First-principles data

formula; system; theory; remark; Ga-H bond length (charge state 0) [Å]; harmonic Ga-H stretch wavenumber (charge state 0) [cm-1]; anharmonic Ga-H stretch wavenumber (charge state 0) [cm-1]; harmonic Ga-D stretch wavenumber (charge state 0) [cm-1]; anharmonic Ga-D stretch wavenumber (charge state 0) [cm-1]
Ga dangling bond (backed by two As and one O) with added H near the interface of Al2O3 on cation-terminated In0.5Ga0.5As(001); 0.3 Å into the In0.5Ga0.5As from interface 2, the lower cation-terminated (001) face of In0.5Ga0.5As against Al2O3; DFT (r2SCAN); "one site in one model; this method missed its lab check"; 1.563; 1885; 1822; 1343; 1311
Ga dangling bond (backed by two Sb and one O) with added H near the interface of Al2O3 on Ga-terminated GaSb(001); 0.0 Å into the GaSb from interface 1, the upper cation-terminated (001) face of GaSb against Al2O3; DFT (r2SCAN); "one site in one model; this method missed its lab check"; 1.534; 2089; 2048; 1488; 1467
Ga dangling bond (backed by two As and one O) with added H near the interface of Al2O3 on Ga-terminated GaAs(001); 0.5 Å into the GaAs from interface 2, the lower cation-terminated (001) face of GaAs against Al2O3; DFT (r2SCAN); "one site in one model; this method missed its lab check"; 1.554; 1953; 1894; 1391; 1361